DFT results

Ba2Sn4Te5Se (space group P-3m1), carriers: both
functional: a thermal average over PBEsol's bands (fitted to HSE06's, with spin-orbit coupling)
conduction-band conductivity mass m*$_σ$ based on HSE06 band energies: 0.201 m_e
conductivity effective mass of holes from the HSE06 band structure: 0.198 m_e